Computed values

InGaZnO₄ (amorphous, low density, 5.53 g/cm³), In atom (bonded to 4 O; to 5 O without the defect; 2.57 Å from the defect) at an O vacancy (charge +2; the missing O was bonded to 3 In and 1 Ga; nearest metals In at 1.7 Å, Ga at 2.5 Å, In at 2.5 Å, In at 2.6 Å and Zn at 3.0 Å); r2SCAN meta-GGA (remark: not checked against measurements; a learned potential made the glass; includes a lasting rearrangement of the glass; without the cell's charged background, about 0.2 eV higher per unit of positive charge; with the core hole its sign may differ); initial-state indium 1s core-electron binding energy minus its mean value in the film without defects: 0.25 eV; In 1s binding energy shift in the initial-state approximation, relative to the same atom without the defect: 0.13 eV